Calculated properties

According to HISS, Ti substituting for Nb (site 1 of 4) in Nb2W2CN3 [P3m1] (25% Ti) has a density of states within about 0.4 eV of the Fermi level of 0.146 states/eV per atom.

At the r²SCAN+SOC level, ruthenium substituting for zirconium (8-fold site) in Mn5Si3-type Zr5Si3 [P63/mcm, hexagonal] (10% Ru doping) shows a density of states within about 0.4 eV of the Fermi level of 0.530 states/eV per atom.

At the r2SCAN meta-GGA level, Rh5VTi6 [C2/m, monoclinic] shows a density of states within about 0.4 eV of the Fermi level of 0.850 states/eV per atom.

According to HSE06 hybrid DFT, the (110) surface plane of ordered Sr0.8Ca0.2Te [I4/mmm, tetragonal] (13.1 Å thin film) has an ionization energy of 5.0 eV.

According to r2SCAN meta-GGA, nickel substituting for palladium in Pd2Pt5Y [Pbam, orthorhombic] (1/8 substitution) has a density of states within about 0.4 eV of the Fermi level of 0.912 states/eV per atom, a spin polarisation near the Fermi level of -7.67 %, a net spin moment of the cell of 2.252 μB and a largest spin moment on one atom of 1.098 μB.

At the HSE06 hybrid DFT level, a neutral antimony-on-arsenic antisite defect (site 3 of 3) in Ga7As5Sb2 [Imm2, orthorhombic] (relative to the pure elements, supercell of 28 atoms) (remark: doubtful: it includes the strain energy of another functional's geometry) shows a formation energy of 0.5 eV.

At the DFT (PBEsol) level, In2RuMg [Cmcm, orthorhombic] shows a density of states within about 0.4 eV of the Fermi level of 0.451 states/eV per atom.

At the r²SCAN+D3(BJ) level, Mo5S6Se4 [Cm] shows a volume of 19 Å³/atom.

At the DFT (PBEsol) level, SnGa8Fr6 [Cm, monoclinic] (intermediate defect pair) shows a calculated gap between filled and empty levels of 0.000 eV.

According to DFT (PBEsol), the (11-20) surface plane of Zr4Sb2AsP [P-3m1, trigonal] (9.6 Å thin film) has a work function of 4.0 eV.

At the DFT (PBEsol) level, Sc2PBi [R-3m, rhombohedral] shows an elastic Debye temperature of 242.4 K.

At the MACE-MPA-0 (machine-learned potential) level, BiSc6Sb3Te2 [C2, monoclinic] shows a formation energy of -1.0 eV/atom.

According to SCAN+rVV10, iron substituting for sulfur (site 1 of 3) in zirconium trisulfide [P21/m, monoclinic] (4.17% Fe doping) has a net spin moment of the cell of 2 μB and a largest spin moment on one atom of 2.538 μB.

At the HSE06 hybrid DFT level, lithium substituting for indium in chalcopyrite copper indium telluride (1/8 substitution) shows a calculated widest gap near the Fermi level of 1.040 eV and a calculated gap between filled and empty levels of 0.000 eV. In experiments on undoped CuInTe2 (chalcopyrite, I-42d), the band gap is 0.95 eV (298 K).

At the r2SCAN meta-GGA level, Cd2TeSe [P3m1] shows a mean electron effective mass of 0.09 m_e.

At the r2SCAN meta-GGA level, a neutral N vacancy (next to 3 Ge) in ZrGe5N8 [I-4] (28-atom cell) shows a calculated widest gap near the Fermi level of 0.530 eV and a calculated gap between filled and empty levels of 0.043 eV.

According to r2SCAN meta-GGA, the (100) surface plane of Zn2SnCdTe4 [C2/m, monoclinic] (6.8 Å thin film) has a density of states within about 0.2 eV of the Fermi level of 0.191 states/eV per atom.

According to SevenNet-l3i5 (machine-learned potential), NbTaMo7 [Fmm2] has a volume of 16 Å³/atom.

At the DFT-LDA level, a neutral argon interstitial in Sn3LaBa4O12 [Im-3m, cubic] (cell size N_atoms = 40) shows a density of states within about 0.4 eV of the Fermi level of 0.547 states/eV per atom.

According to B1WC, beryllium substituting for magnesium in PbMgKCs [P21/m, monoclinic] (1/8 substitution) has a calculated widest gap near the Fermi level of 0.697 eV and a calculated gap between filled and empty levels of 0.697 eV.

At the DFT (PBEsol) level, the (11-20) surface of Ta2W3Mo4 [P-3m1] (8.9 Å film) shows a surface energy of 3.3 J/m2.

At the DFT (PBEsol) level, a neutral O interstitial in Zn3S2Te [R3m] (24-atom cell, from the pure elements) shows a formation energy of -0.4 eV.

At the HSE06 hybrid DFT level, Mg3Y3Au2Ga [P-62m] (remark: doubtful: it includes the strain energy of another functional's geometry) shows a formation energy of -0.6 eV/atom.

According to DFT (PBEsol), the (100) surface plane of Rh2ScSi [I4/mmm, tetragonal] (4.1 Å thin film) has a calculated band gap of 0.0 eV.

At the HSE12s level, the (110) surface of Ta8Ir [I4/mmm] (20.5 Å film) shows a calculated band gap of 0.0 eV.

At the SOGGA level, In7CuLa2 [P4mm, tetragonal] shows a density of states within about 0.4 eV of the Fermi level of 0.421 states/eV per atom.

At the LDA (VWN)+SOC level, ScYMg14 [P4/mmm, tetragonal] shows a density of states within about 0.4 eV of the Fermi level of 0.531 states/eV per atom.

At the HSE06 hybrid DFT level, the (001) surface plane of TlCO2H [Pnna, orthorhombic] (8.7 Å thin film) shows a distance between the film's outermost nuclei of 7.703 Å and a shortest distance between two atoms of 1.108 Å.

At the DFT (PBEsol) level, a neutral Sc vacancy (site 3 of 3) in LaSc3Zn4 [P4/mmm] (32-atom cell) shows a density of states within about 0.4 eV of the Fermi level of 0.974 states/eV per atom.

According to r²SCAN+rVV10, a 2D slab of Ge3S2I2 [C2/m, monoclinic] (1 monolayer) has a calculated band gap of 1.3 eV.

At the r2SCAN meta-GGA level, the (100) surface plane of CuPd7As2 [I4/mmm, tetragonal] (5.9 Å thin film) shows a mean distance to the nearest neighbour of 2.496 Å, a distance between the film's outermost nuclei of 4.037 Å and a shortest distance between two atoms of 2.432 Å.

According to r2SCAN meta-GGA, calcium substituting for thallium (6-fold site) in thallium molybdate [C2, monoclinic] (1/8 substitution) has a mean distance from the doped site to its 6 nearest neighbours of 2.368 Å and a change in volume per atom of -2.831 %.